First-principles data

formula  case  functional  Wiberg bond order between the central Si and the leaving N  IAO charge on the central Si atom [e]  partial charge on the leaving nitrogen from intrinsic atomic orbital analysis [e]
fourth transition state in the aqueous cleavage of the Si-N bond of Si(NH2)F2-N(SiH3)2 (a cluster model of silicon nitride) by acid hydrolysis with H3O⁺  3 further explicit waters, etchant at 1 mol/L, associative path; at this point: Si-N breaks  ωB97M-V/SMD//B3LYP-D4  0.12  2.03  -1.16